Simulation summary

gaseous ZrCl(OH), name: chloro(hydroxo)zirconium; G0W0@ωB97X-D3(BJ)//ωB97X-D3(BJ) (remark: not checked against measurements; a ground state's spin is unsure); BE of occupied level 7 (levels counted from the highest, degeneracies grouped) 23.8 eV; BE of occupied level 8 (levels counted from the highest, degeneracies grouped) 30.1 eV; BE of occupied level 9 (levels counted from the highest, degeneracies grouped) 36.5 eV; BE of occupied level 10 (levels counted from the highest, degeneracies grouped) 37.6 eV
cubic yttrium oxide, diffusion of interstitial Ni, path: the lowest for long-range travel, charge 0; HSE06 (remark: not checked against measurements); lowest principal value of the elastic dipole difference, saddle point minus orientation-averaged ground state (positive = expansive) -7.6 eV; intermediate principal value of the saddle-point elastic dipole tensor relative to the orientation-averaged ground state (positive = expansive) -4.4 eV; maximum eigenvalue of the elastic dipole difference P$_{saddle}$ − ⟨P$_{gs}$⟩, with ⟨ ⟩ the average over orientations (positive = expansive) -0.7 eV
rock-salt AlN with 12.5% of the cations replaced by Ca and 4.17% of the N atoms removed for charge neutrality, unstressed, disorder represented by a single Al$_{42}$Ca$_6$N$_{46}$ quasirandom cell; HSE06 on r2SCAN+rVV10 geometries (remark: not checked against measurements); valence band edge relative to the wurtzite VBM, with levels aligned at the anions 0.31 eV; conduction band edge position relative to the wurtzite conduction band edge, aligned at the anions 1.35 eV
the reaction Al(C2H5)3F* + RuF4* → Al(C2H5)2F* + Ru(C2H5)F4* on Al/Ru-terminated RuAl(110); harmonic transition-state theory on rev-vdW-DF2 (remark: this method missed its lab check on barriers; a bond is so stretched that an adsorbate may be little more than its pieces; the barrier may be far too high, as the path may not begin at the reactant's lowest pose; the path's real top is probably higher; only an estimate, as no saddle converged; further bonds break past the saddle); log10 of the forward rate constant in site⁻¹ s⁻¹ at 200 °C and unit coverages -6.0; log10 of the forward rate constant in site⁻¹ s⁻¹ at 300 °C and unit coverages -2.5; log10 of the forward rate constant in site⁻¹ s⁻¹ at 400 °C and unit coverages -0.1
COH* → CO* + H* on Rh(100); RPBE//rev-vdW-DF2; forward barrier E$_a$,fwd, referenced to the adsorbed reactant 1.01 eV
amorphous In-Ga oxide (In:Ga = 2:1), O atom (bonded to 1 In and 2 Ga; 2.08 Å from the defect) at an O vacancy (charge +2; the missing O was bonded to 2 In and 1 Ga; nearest metals Ga at 1.9 Å, In at 2.5 Å, In at 2.8 Å, In at 3.2 Å and In at 3.6 Å); HSE06 on r2SCAN geometries (remark: such values missed their lab check; a learned potential made the glass; includes a lasting rearrangement of the glass); C_Q(¹⁷O) 5.95 MHz
otherwise H-covered Si(001)-2×1, reaction GeH3SiH3(g) → GeH2SiH3* + H* (dissociative adsorption) at neighbouring atoms of two dimers in one row (bare Si and bare Si), 2.36 nm² cell; rev-vdW-DF2//r2SCAN+rVV10 (remark: not checked against measurements); adsorption energy before reaction, E(adsorbed) − E(separated) -0.63 eV; reaction energy ΔE, separated reactants → product -2.74 eV
LaF$_3$ (0001) surface, ligand transfer F* + Ga(NMe2)3 → NMe2* + GaF(NMe2)2, which hands NMe2 to a top La atom (originally bonded to 9 F), 1.33 nm^2 surface supercell; transition-state theory on rev-vdW-DF2//r2SCAN+rVV10 (remark: r2SCAN+rVV10 missed its lab check on barriers; a higher saddle may lie on the way; a lower path may exist; the products lie above the transition state); log10 of the rate constant (s⁻¹) from the adsorbed state at 150 °C -5.2; log10 of the rate constant (s⁻¹) from the adsorbed state at 250 °C -1.7; log10 of the rate constant (s⁻¹) from the adsorbed state at 350 °C 0.7